Calculated properties

With r2SCAN+rVV10, we obtain for a (001)-oriented surface of ThPd2GeSi in #107 a surface formation energy of 1.64 J m-2.
Calculations on Pd6Ge2P in P-62m with r2SCAN meta-GGA yield a magnetic moment per atom of 0.00 μB per atom.
Calculations on LaGeBr in #166 with r2SCAN+rVV10 yield an exfoliation energy of 13.0 meV/Å² and an E_exf (no vdW term) of 2.0 meV/Å².
Calculations on RaPdP in #14 with DFT (PBEsol) yield a ΔHf of -0.91 eV atom⁻¹.
Calculations on HfTi2B2C2 in #160 with DFT (PBEsol) yield a calculated density of 7.67 g/cm³ and a DOS(EF) of 0.12 per eV per atom.
With r2SCAN+rVV10, we obtain for a (001)-oriented surface of CaRh2Si2 in #139 (alt. termination) a work function φ of 2.52 eV.
With VASP (PBEsol), we obtain for GaAs, doped with 10^17.9 cm⁻³ Mg, grown at 600 °C with anion share 0.5 (remark: an upper limit) a decimal logarithm of the compensation charge density in cm⁻³ of 12.
With r2SCAN+D4, we obtain for Mo3O2S7 in #38 a calculated minimum direct band gap of 1.64 eV.
With r2SCAN+rVV10, we obtain for Li2ZrMoO6 in #146 a calculated density of 4.66 g/cm³, an energy above the convex hull of competing phases of 82 meV/atom and a cohesive energy of the solid of 5.92 eV atom⁻¹.
With r2SCAN meta-GGA, we obtain for a H interstitial defect in LuPt2Si2 in #129 a binding energy (BE) of one additional H atom of -0.61 eV, a ΔV on adding one H atom of 1.9 Å³ and a ΔM_tot of the cell on adding one H atom of 0.00 μB.
Calculations on ordered Mg0.5Zn0.5O in #156 with r2SCAN meta-GGA yield a modulus of rigidity (G) of 46 GPa and an E-modulus of 125 GPa.
With r2SCAN meta-GGA, we obtain for AcPd2Al in #62 a ΔHf of -0.87 eV atom⁻¹.
Calculations on Ba2Pd2H in #38 with DFT (PBEsol) yield a calculated electronic band gap of 0.00 eV.
Calculations on SiO2 in the SSZ-35 (STF) framework at 1 bar and 380 K (pure Cl2) with VASP (rev-vdW-DF2) yield an adsorption heat of 32.4 kJ/mol and an intracrystalline diffusion barrier of 2.30 RT.
Calculations on YCuTe2 in #186 with r2SCAN+rVV10 yield a ΔHf of -1.04 eV atom⁻¹.
With r2SCAN meta-GGA, we obtain for SmMg2Si2 in #123 a calculated density of 4.12 g/cm³, an energy above the convex hull of competing phases of 13 meV/atom and a DOS(EF) of 0.29 per eV per atom.